DFT results

We ran r²SCAN ΔSCF on r²SCAN+rVV10 geometries on a surface Zn atom (bonded to 3 O, and to N of the adsorbate; 1.6 Å below the adsorbate-free surface's top heavy atom) beside intact adsorbed NH3 on clean surface of InGaZnO4 in the amorphous phase (coverage 0.86 per nm²) (remark: its lab check passed, but had no case like this; one small patch, and a learned potential made the glass) and found that its core-level Zn 2p3/2 binding-energy shift (relative to the substrate's own line) is 0.36 eV, its initial-state part of the Zn 2p3/2 shift (relative to the substrate's own line) is 0.18 eV and its final-state (screening) part of the Zn 2p3/2 shift (relative to the substrate's own line) is 0.18 eV.